Simulation summary

crystal; symmetry; system; method; remark; result
hexagonal ordered W₀.₂₅Mo₀.₇₅S₁.₅Te₀.₅; P6̄m2, no. 187; neutral Mo vacancy (next to 6 S), supercell size: 36 atoms, reference: pure elements; rVV10; -; formation energy 5.16 eV
monoclinic BiSbSSe₂; P2/m, no. 10; -; r2SCAN+D3(BJ); -; bulk modulus K 35 GPa
CsRb2BiF6; R3; neutral F vacancy (site 2 of 2), 40-atom cell, from the pure elements; SevenNet-l3i5 (machine-learned potential); -; formation energy 4.05 eV
Zr3TiO8; Cm; -; DFT (r2SCAN); -; formation energy referenced to the C2/m phases of TiO₂ and ZrO₂ 10.82 meV/atom
rhombohedral Sn₄SbP₂; R3̄m, no. 166; Al dopant on a Sn site (6-fold site), 1/16 substitution; hybrid DFT (HSE06); doubtful: it includes the strain energy of another functional's geometry; substitutional energy -0.15 eV
NaLi3O4; Cm; -; RPA@r2SCAN; -; formation energy per atom -1.44 eV/atom
lacunar spinel Mo₄GaS₈; F4̄3m, no. 216; W dopant on a Mo site, doped with 25% tungsten; DFT (r2SCAN); doubtful: the cells may differ in a second way, such as a distortion that only some of them made, so their differences needn't come from the stated change; "density of electronic states g(E) within roughly 0.4 eV on either side of the Fermi level 0.274 states/eV per atom; degree of spin polarisation around EF -17.86 %"
tetragonal Sc₂RuZn₄(100) slab; P4/nmm, no. 129; film 13.4 angstroms in thickness; HISS; -; density of electronic states g(E) within roughly 0.2 eV on either side of the Fermi level 0.171 states/eV per atom
Sr2FeGa3; P63/mmc; Mn substituting for Fe, 1 in 6; DFT (PBEsol); not the ground state; "density of electronic states g(E) within roughly 0.4 eV on either side of the Fermi level 0.695 states/eV per atom; degree of spin polarisation around EF -34.00 %; net μ_spin per cell 12.63 μ_B; largest single-site spin moment (m_max) 3.253 μ_B"
tetragonal ScMnFeB₂; I4̄m2, no. 119; neutral B vacancy, supercell size: 25 atoms, reference: pure elements; DFT (PBEsol); -; formation energy 2.60 eV
monoclinic Y₂Cu₂Ga(010) slab; C2/c, no. 15; film 10.8 angstroms in thickness; DFT (r2SCAN); -; work function φ 3.36 eV
monoclinic NbPt₂Pd₆; C2/m, no. 12; -; SCAN+rVV10; doubtful: it includes the strain energy of another functional's geometry; formation energy per atom -0.37 eV/atom